Formula & Symmetry & System & Theory & Result \\
\hline
In$_2$YKCl$_6$ & R3 & Zr-for-Y substitution, 1 out of 4 & DFT-LDA & net spin moment of the cell 0.997 μB; largest spin moment on one atom 0.611 μB \\
PuCs$_2$O$_2$Cl$_4$ & C2/m & N-for-O substitution, dopant: N, 25% & LDA+U & net spin moment of the cell 3 μB; largest spin moment on one atom 2.338 μB \\
AlCd$_2$LiSe$_4$ & I$\bar{4}$ & Ni-for-Al substitution, 1 out of 5 & mBEEF & net spin moment of the cell 3 μB; largest spin moment on one atom 1.520 μB \\
K4H3Cl & Cmmm & S substituting for Cl, 1 in 8 & HLE17 & net spin moment of the cell 1 μB \\